Within rev-vdW-DF2, a 2D sheet of Cr2O5 [Pmmn] (2-layer stack) (remark: doubtful) is found to have an electron affinity (EA) of 6.18 eV.
Within PBE, P substituting for S (site 3 of 3) in WMoS3Se [P3m1] (16.7% P) (remark: doubtful) is found to have a total spin moment per cell of 0.154 μB and a highest spin moment of any atom of 0.073 μB.
Within PBEsol, a (11-20) slab of LiMg7 [P-6m2] (6.3 Å slab) is found to have a surface energy per unit area of 0.79 J m⁻².
The neutral point defect O_i in SnSiO4 [Cmmm] (24-atom supercell, referenced to the pure elements) was studied in r²SCAN, where its defect formation enthalpy ΔHf equals 1.99 eV.
Within PBE, BaSrZrPbO6 [F-43m] is found to have a maximum zone-centre vibrational frequency of the computational cell of 747.5 cm⁻¹.
Within LDA, the point defect As_S (site 5 of 5) in Sn3S5Se [P3m1] (1 in every 20 substituted) is found to have a computed maximum gap around the Fermi energy of 0.401 eV and a computed HOMO-LUMO gap of 0.000 eV.
Within PET-MAD-S 1.6 (machine-learned potential), a (10-10) slab of beta-CuCl (6.6 Å slab) is found to have a surface energy per unit area of 0.08 J m⁻².
The neutral point defect V_Al in Ga2AlN3 [P3m1] (supercell of 24 atoms) was studied in PBE, where its highest spin moment of any atom equals 0.488 μB.
Within RPBE, a neutral Se vacancy (site 2 of 2) in CdZnSe2 [Pmc21] (32-atom cell, from the pure elements) (remark: doubtful) is found to have a defect formation enthalpy ΔHf of 2.63 eV.
The (010) surface of Ge5SSeTe3 [Cm] (8.2 Å film) was studied in HSE06, where its valence band maximum below the vacuum level equals 5.22 eV.
MgCd2HgTe4 [Cm] was studied in PBEsol, where its length of lattice vector a equals 17.00 Å, its unit cell dimension b equals 4.595 Å, its lattice parameter c equals 7.920 Å and its lattice angle β of the conventional cell equals 117.8 deg.
The point defect Au_Mg in MgCu2 [R-3m] ((111)-oriented, in-plane biaxial strain of -1.5%, 1 of 8 sites doped) was studied in PBEsol, where its ΔE_sub equals -0.17 eV.
TiTaSi4 [P21/m] was studied in WC, where its computed E_gap equals 0.00 eV.
A 2D sheet of MgCd2Cl6 [P-31m] (3-layer stack) was studied in PET-OMAD-S+D3(BJ) (machine-learned potential), where its energy of cleavage equals 0.29 J m⁻².
A (110) slab of zinc-blende InP [F-43m] (10.5 Å slab) was studied in r²SCAN, where its valence band maximum below the vacuum level equals 5.42 eV. Measurements on the (110) surface of InP (F-43m) find an ionisation energy of 5.77 eV (single crystal, (110) face, 1x1 surface).
A (101) slab of W2B [I4/mcm] (9.0 Å slab) was studied in r²SCAN, where its surface energy per unit area equals 3.51 J m⁻².